Calculated properties

| formula | case | functional | remark | result |
|---|---|---|---|---|
| gaseous RhCp(C2Me2) | name: (2-butyne)(cyclopentadienyl)rhodium | binary-encounter-Bethe (BEB) theory on Hartree-Fock orbitals with an ωB97M-V threshold | not checked against measurements | total electron impact ionisation cross-section at 8 eV 0.0596 Å²; total electron impact ionisation cross-section at 10 eV 1.06 Å²; total electron impact ionisation cross-section at 12 eV 2.46 Å² |
| gaseous Nb(OEt) | name: ethoxoniobium | binary-encounter-Bethe (BEB) theory on G0W0 levels//ωB97X-D3(BJ) | not checked against measurements | total electron impact ionisation cross-section at 8 eV 0.704 Å²; total electron impact ionisation cross-section at 10 eV 1.92 Å²; total electron impact ionisation cross-section at 12 eV 3.16 Å²; total electron impact ionisation cross-section at 15 eV 5.04 Å²; total electron impact ionisation cross-section at 20 eV 8.08 Å²; total electron impact ionisation cross-section at 30 eV 11.9 Å² |